DFT results

LC-ωPBE-D3(BJ)/SMD//B3LYP-D4 with no outer waters run on reaction [Cu(H2O)6]²⁺ + C2H4NO2⁻ ⇌ [Cu(C2H4NO2)(H2O)3]⁺ + 3 H2O in aqueous solution, ligand, in any protonation state: acetohydroxamate (remark: the same calculation in ωB97M-V/SMD missed its lab check; the method's mean absolute error on like measurements is 8.8 log units) finished: log10 of the binding constant at 25 °C = 24.3
ωB97M-V/SMD//B3LYP-D4 with 12 explicit outer waters run on aqueous binding of C6H4O2²⁻ to [Mg(H2O)6]²⁺ yielding [Mg(C6H4O2)(H2O)4] + 2 H2O, ligand, in any protonation state: catecholate (remark: this method missed its lab check; the method's mean absolute error on like measurements is 1.8 log units) finished: log10 of the binding constant at 25 °C = 11.2, standard Gibbs energy of reaction at 25 °C = -64.0 kJ/mol
LC-ωPBE-D3(BJ)/SMD//B3LYP-D4 with no outer waters run on equilibrium [GeF4(H2O)2](aq) + F⁻(aq) ⇌ [GeF5(H2O)]⁻(aq) + H2O (remark: the same calculation in ωB97M-V/SMD missed its lab check; the method's mean absolute error on like measurements is 8.8 log units) finished: log10 of the binding constant at 25 °C = 20.4
LC-ωPBE-D3(BJ)/SMD//B3LYP-D4 with no outer waters run on solution-phase equilibrium H2PO4⁻ + [Cu(H2O)6]²⁺ ⇌ [Cu(H2PO4)(H2O)5]⁺ + H2O (solvent: water), ligand, in any protonation state: phosphate (remark: the same calculation in ωB97M-V/SMD missed its lab check; the method's mean absolute error on like measurements is 8.8 log units) finished: log10 of the binding constant at 25 °C = 6.7